Calculated properties

Q: What does rev-vdW-DF2 give for PtMgLiP (F4̄3m)?
A: The lowest optical phonon frequency at Γ (imaginary shown as negative) is -88.52 1/cm.

Q: What does r²SCAN give for ordered Sr₀.₅Ca₀.₅PbO₃ (Pmc2₁)?
A: The lowest optical phonon frequency at Γ (imaginary shown as negative) is 58.10 1/cm.